compound & space group & case & theory & remark & result \\
\hline
orthorhombic Y$_2$PdGe & Amm2 & - & MACE-MPA-0 (machine-learned potential) & without LO-TO splitting & highest zone-center phonon frequency 173 cm-1 \\
orthorhombic PtSi$_2$ & Pnnm & - & OFR2 & - & density of states within about 0.4 eV of the Fermi level 0.327 states/eV per atom \\
tetragonal LaCoBN (100) & P4/nmm & 16.6-Å-thick slab & GGA-PBEsol & - & surface energy 1.98 J/m2 \\
hexagonal Y$_2$IrGa$_3$ & P6$_3$/mmc & substitutional aluminum on the gallium site ($\mathrm{Al_{Ga}}$), substitution level 1/18 & r2SCAN+D3(BJ)-ATM+SOC & - & density of states within about 0.4 eV of the Fermi level 0.424 states/eV per atom \\